DFT results

Formula; Symmetry; Functional; Formation energy [eV per atom]
AuCu2AsSe4; P-42m; LDA; 0.03